Simulation summary

## cubic Ti4As3 in I-43d
r2SCAN results
absolute value of the nuclear quadrupole coupling constant of arsenic: 40.2 MHz
maximum arsenic nuclear quadrupole resonance (NQR) frequency: 20.1 MHz

## AcRu2Si2 in I4/mmm
r2SCAN results
mean Bader charge on actinium atoms: 1.74 e
mean Bader charge on ruthenium atoms: -1.04 e
mean Bader charge on silicon atoms: 0.17 e

## orthorhombic Sc3RhInGa2Ge2 in Amm2
r2SCAN results
electronic density of states at the Fermi level N(E_F): 0.28 per eV per atom

## tetragonal Sr8PdBi5 in I-4
r2SCAN+rVV10 results
Sr 4d partial density of states at the Fermi level per eV per Sr atom: 0.27
Pd 4d partial density of states at the Fermi level per eV per Pd atom: 0.12
Bi 6s partial density of states at the Fermi level per eV per Bi atom: 0.005
Bi 6p partial density of states at the Fermi level per eV per Bi atom: 1.22

## orthorhombic MnRh4Al3 in Pmmm
r2SCAN results
ρλ product along the least favorable axis: 29.3 ×10⁻¹⁶ Ω m²
spin polarisation of the current: 9 %

## rhombohedral CeCoF6 in R-3m
r2SCAN+U results
total magnetic moment per atom: 0.00 μ_B/atom

## orthorhombic Rh4GaSb in Cmcm
r2SCAN results
Rh 4d partial density of states at the Fermi level per eV per Rh atom: 0.94
Ga 4s partial density of states at the Fermi level per eV per Ga atom: 0.042
Ga 4p partial density of states at the Fermi level per eV per Ga atom: 0.077
Sb 5s partial density of states at the Fermi level per eV per Sb atom: 0.021
Sb 5p partial density of states at the Fermi level per eV per Sb atom: 0.13

## orthorhombic MgAg6Zn5 in Cmmm
r2SCAN results
reflectivity for light of wavelength 450 nm: 59 %
reflectivity for light of wavelength 550 nm: 56 %
reflectivity for light of wavelength 633 nm: 84 %
reflectivity for light of wavelength 650 nm: 88 %

## hexagonal Eu3WO6(BO3) in P63
r2SCAN results
electron occupation of the 2p subshell per boron atom: 1.0
centroid of the occupied B 2p PDOS (E_VBM = 0): -4.35 eV
electron occupation of the 2p subshell per oxygen atom: 4.8
centroid of the occupied O 2p PDOS (E_VBM = 0): -2.58 eV

## BaAl3Ge3 in Pm-3n
r2SCAN results
electron occupation of the 5p subshell per barium atom: 6.0
occupied Ba 5p band center relative to the Fermi level: -14.71 eV
electron occupation of the 3p subshell per aluminum atom: 2.0
occupied Al 3p band center relative to the Fermi level: -4.06 eV
electron occupation of the 4s subshell per germanium atom: 1.3
occupied Ge 4s band center relative to the Fermi level: -8.69 eV

## orthorhombic ordered Ba0.4Sr0.4Ca0.2 in Immm
r2SCAN results
total magnetic moment per atom: 0.00 μ_B/atom

## hexagonal Zr6NiGa2 in P-62m
r2SCAN results
electric field gradient (EFG) V_zz at nickel nuclei: 9.30 ×10²¹ V/m²
asymmetry parameter η of the Ni EFG tensor: 0.00
absolute value of the nuclear quadrupole coupling constant of nickel: 36.4 MHz
maximum nickel nuclear quadrupole resonance (NQR) frequency: 18.2 MHz
electric field gradient (EFG) V_zz at gallium nuclei: 9.36 ×10²¹ V/m²
asymmetry parameter η of the Ga EFG tensor: 0.00

## tetragonal MgHf2Rh3 in P4/mmm
r2SCAN results
second-order elastic constant C11: 202 GPa
second-order elastic constant C12: 202 GPa
second-order elastic constant C13: 93.9 GPa
second-order elastic constant C33: 249 GPa
second-order elastic constant C44: 61.3 GPa
second-order elastic constant C66: 81.2 GPa

## tetragonal Zr10AlSnSb4 in I422
r2SCAN results
volume-specific absorption cross-section σ_abs/V of a small sphere in H₂O (400–700 nm): 16 μm²/μm³
volume-specific absorption cross-section σ_abs/V of a small sphere in H₂O (700–1350 nm): 6.2 μm²/μm³

## rhombohedral LaAgTeSe in R-3m
r2SCAN+SOC results
valence-band spin splitting: 0.00 meV
valence-band spin-splitting strength α_v: 0.00 eV Å
magnitude of the conduction-band spin splitting: 0.00 meV
conduction band spin splitting parameter α_c: 0.00 eV Å

## orthorhombic SrTbCuSe3 in Cmcm
r2SCAN results
volume per atom: 24.6 Å^3/atom

## monoclinic BaInTe2 in P21/c
r2SCAN+rVV10 results
average Bader volume of Ba: 29.9 Å³
average Bader volume of In: 28.6 Å³
average Bader volume of Te: 51.3 Å³

## RuIr in P-6m2
r2SCAN results
electron occupation of the 4d subshell per ruthenium atom: 7.2
occupied Ru 4d band center relative to the Fermi level: -3.44 eV
electron occupation of the 5d subshell per iridium atom: 7.8
occupied Ir 5d band center relative to the Fermi level: -4.23 eV

## hannayite ((NH4)2Mg3(HPO4)4·8H2O)
r2SCAN+rVV10 results
second-order elastic constant C45: -2.6 GPa
second-order elastic constant C46: -1.7 GPa
second-order elastic constant C56: 1.6 GPa

## Mg2Pd4CuSb in R-3m
r2SCAN results
real part of the dielectric constant at a wavelength of 633 nm: -6.7
imaginary part of the dielectric constant at a wavelength of 633 nm: 13

## tetragonal Ca2MgRh5Si2 in P4/mbm
r2SCAN results
width of the photon-energy range with hyperbolic dispersion: 0.00 eV
interband ε_2 averaged over 800–2500 nm: 33

## monoclinic Cs2NaTl3Cl6 in C2/m
HSE06 results
calculated energy band gap: 4.33 eV

## HfTiAs2 in R3m
r2SCAN results
lightness (L*): 73
a* (CIELAB colour): 2
b* coordinate in CIELAB colour space: -4
chroma (C*_ab): 4

## orthorhombic BaY5Zn6 in Cmmm
r2SCAN results
electronic density of states at the Fermi level N(E_F): 0.72 per eV per atom